DFT results

The (100) face of CuPd2Sc [I4/mmm] (slab thickness = 8.0 Å) was studied in HSEsol, where its work function equals 3.95 eV. Al6LaMn2Y [Fm-3m] was studied in PET-OMat-S (machine-learned potential), where its volume equals 19.3 Å³/atom. Within SevenNet-l3i5 (machine-learned potential), zirconium-site hafnium (HfZr) (next to 2 N and 2 O) in N3O2Zr8 [C2/m] (substitution level 1/16) is found to have a substitution energy of 0.00 eV. Within r2SCAN, Cu5SnZn4 [P4/mmm] (remark: doubtful: the k-mesh, or the interpolation on it, may be too coarse) is found to have a lattice constant a of 3.021 Å and a lattice constant c of 14.88 Å. Within HSE06, nitrogen-site carbon (CN) in pyrite-type GeN2 (substitution level 1/16) (remark: doubtful: it includes the strain energy of another functional's geometry) is found to have a substitution energy of 2.00 eV. Within r2SCAN+D3(BJ), the (100) surface of LaPt3Sb [I4mm] (6.2 Å film) is found to have a density of states within about 0.2 eV of the Fermi level of 0.507 states/eV per atom. Ag2CuFrS2 [C2/m] was studied in r2SCAN, where its electron effective mass equals 0.48 m_e. The (11-20) face of As2PdY2 [P63mc] (slab thickness = 8.5 Å) was studied in HISS (remark: doubtful: this k-mesh is coarse for a metal), where its electron affinity equals 3.43 eV. Within r2SCAN+D3(BJ), AgGaV2 [P21/m] is found to have a formation energy of -0.01 eV/atom. The (010) face of Cu2S3Sn [Imm2] (slab thickness = 11.4 Å) was studied in PBEsol, where its density of states within about 0.2 eV of the Fermi level equals 0.039 states/eV per atom. Within PET-OMAD-S (machine-learned potential), antimony-site silicon (SiSb) in anti-Th3P4-type Sb3Y4 (substitution level 1/12) is found to have a substitution energy of 0.71 eV. Within HSE06, Ba2O2SeTeZn2 [P3m1] is found to have a formation energy of -1.82 eV/atom. Pb substituting for In in InGa2AlP4 [P3m1] (1 in 4) was studied in optB88-vdW (remark: doubtful: it includes the strain energy of another functional's geometry), where its substitution energy equals 1.63 eV. Within MACE-MPA-0 (machine-learned potential), CaNiP2Pd [I-4m2] is found to have a formation energy of -0.81 eV/atom. A (0001) film of HfSi2 (about 11 Å thick, with Nb for the outermost Hf) was studied in HSE06, where its work function equals 3.98 eV. Au3Ag4 [Immm] was studied in PBEsol (remark: without LO-TO splitting), where its highest zone-center phonon equals 164 cm-1. The (100) surface of RbKCaH4 [I4mm] (11.0 Å film) was studied in HSE12s, where its computed band gap equals 3.93 eV. Within r2SCAN, antimony-site lead (PbSb) in Co3La3Sb [P63/m] (substitution level 1/4) (remark: doubtful: the cells may differ in a second way, such as a distortion that only some of them made, so their differences needn't come from the stated change) is found to have a density of states within about 0.4 eV of the Fermi level of 0.849 states/eV per atom, a spin polarisation near the Fermi level of -36.46 %, a net spin moment of the cell of 11.07 μB and a largest spin moment on one atom of 1.688 μB. Within r2SCAN, Ge substituting for Ga (site 2 of 2) in BaGa4O7 [Pmn21] (1 in 16) is found to have a computed widest gap near the Fermi level of 3.319 eV and a computed gap between filled and empty levels of 0.000 eV. Cu3Sr3Zn8 [Immm] was studied in LDA (remark: doubtful: it includes the strain energy of another functional's geometry), where its formation energy equals -0.13 eV/atom. Within SCAN+rVV10, antimony-site arsenic (AsSb) in Ag3SbSe3 [R-3] (substitution level 1/4) (remark: doubtful: it includes the strain energy of another functional's geometry) is found to have a substitution energy of 0.70 eV. Within r2SCAN+SOC, AuMg4Zn3 [R-3m] (remark: doubtful: it includes the strain energy of another functional's geometry) is found to have a formation energy of -0.22 eV/atom. The (010) face of Ag6Ga5Zn [C2/m] (slab thickness = 4.4 Å) was studied in r2SCAN, where its computed band gap equals 0.00 eV. The (001) face of AsIrSb [P21/c] (slab thickness = 11.7 Å) was studied in PBEsol, where its work function equals 4.65 eV.